| compound | space group | case | functional | result |
|---|---|---|---|---|
| AlBAsSb | No. 25 | uniaxially strained by +3% along [001] | BEEF-vdW | mean density of states in a window of roughly ±0.2 eV centred on EF 0.080 states/eV per atom; strain energy 6.904 meV/atom; uniaxial stress σ (positive in tension) 3.494 GPa |
| Fe7Pt | Im-3m | on the lattice of Fe7Ni | HSE | mean density of states in a window of roughly ±0.2 eV centred on EF 0.448 states/eV per atom; DOS spin polarization near EF -56.07 %; highest spin moment of any atom 3.118 Bohr magnetons |
| NbAsS | No. 71 | uniaxially strained by -3% along [001] | HSE | mean density of states in a window of roughly ±0.2 eV centred on EF 0.212 states/eV per atom; strain energy -8.721 meV/atom; uniaxial stress σ (positive in tension) 0.042 GPa |
| Hf3Zr | P-6m2 | - | HSE | mean density of states in a window of roughly ±0.2 eV centred on EF 0.518 states/eV per atom; average band velocity magnitude at EF 4.993 10⁵ m/s; Hill shear modulus 65.81 GPa; Hill-averaged Young's modulus 163.8 GPa; single-crystal elastic constant C11 192.4 GPa; single-crystal elastic constant C12 66.87 GPa |
| TiPt2Ni | No. 139 | - | TPSS | mean density of states in a window of roughly ±0.2 eV centred on EF 0.674 states/eV per atom; average band velocity magnitude at EF 3.087 10⁵ m/s |
| Mo2RhPt | Pmmm | - | HSE | mean density of states in a window of roughly ±0.2 eV centred on EF 0.459 states/eV per atom; average band velocity magnitude at EF 6.541 10⁵ m/s |
| SrCaLa4In2N2 | No. 139 | - | HSE | mean density of states in a window of roughly ±0.2 eV centred on EF 0.282 states/eV per atom |
| ScZr4Mg | No. 65 | - | HSE | mean density of states in a window of roughly ±0.2 eV centred on EF 0.738 states/eV per atom |
| La2Co4Ge3As | No. 38 | same cell size and shape as La2Co4Sb3As | GGA-PBEsol | mean density of states in a window of roughly ±0.2 eV centred on EF 0.758 states/eV per atom; DOS spin polarization near EF 15.30 %; highest spin moment of any atom 0.727 Bohr magnetons |
| Ge2Sn4SiC | No. 38 | - | GGA-PBEsol | mean density of states in a window of roughly ±0.2 eV centred on EF 0.212 states/eV per atom |
| Hf2GaSb3 | No. 115 | at 4.5 gigapascals | HSE | mean density of states in a window of roughly ±0.2 eV centred on EF 0.267 states/eV per atom |
| Sc2AgZn | No. 123 | - | AM05 | mean density of states in a window of roughly ±0.2 eV centred on EF 0.851 states/eV per atom; average band velocity magnitude at EF 2.599 10⁵ m/s |
| MgHfRuCu | No. 216 | - | GGA-PBEsol | mean density of states in a window of roughly ±0.2 eV centred on EF 0.623 states/eV per atom; average band velocity magnitude at EF 4.701 10⁵ m/s; Hill shear modulus 43.08 GPa; Hill-averaged Young's modulus 117.5 GPa; single-crystal elastic constant C11 172.3 GPa; single-crystal elastic constant C12 128.4 GPa |
| Ge2Si | No. 225 | - | HISS | mean density of states in a window of roughly ±0.2 eV centred on EF 0.411 states/eV per atom; average band velocity magnitude at EF 14.40 10⁵ m/s |
| full-Heusler CrFe2Ga | - | - | AM05 | mean density of states in a window of roughly ±0.2 eV centred on EF 1.131 states/eV per atom; average band velocity magnitude at EF 1.179 10⁵ m/s; DOS spin polarization near EF 78.60 %; highest spin moment of any atom 1.157 Bohr magnetons |
| L12 TiPt3 | - | uniaxial [111] strain of +2%, laterally clamped | HSE | mean density of states in a window of roughly ±0.2 eV centred on EF 0.201 states/eV per atom; average band velocity magnitude at EF 3.717 10⁵ m/s; strain energy 8.286 meV/atom; uniaxial stress σ (positive in tension) 8.641 GPa |